BiNaSrZn (F-43m) was studied in SevenNet-0 (machine-learned potential) (remark: without LO-TO splitting), where its top optical phonon equals 116 cm⁻¹.

Within r2SCAN, Ti2Ta2Ru (I4/mmm) (on the lattice of Ti2Mo2Ru) (remark: without LO-TO splitting) is found to have a top optical phonon of 343 cm⁻¹.